DFT results

Within PBEsol+D3(BJ), CsSrCl$_{3}$ (cesium strontium chloride) in No. 63 ((100) biaxial strain, ε = +1.5%) (remark: doubtful: it relaxed to a cell whose proportions differ from the given one's by over 8%) is found to have a hole effective mass m$_{h}$* harmonically averaged over directions of 1.481 m₀, an E$_{strain}$ of 2.324 meV per atom and an average in-plane normal stress (+ tensile, − compressive) of 0.821 GPa.
the Au-Cu-Sn compound AuCuSn$_{2}$ in No. 156 ((0001) biaxial strain, ε = -3.6%) was studied in optB88-vdW, where its volume equals 20.9 Å³ per atom.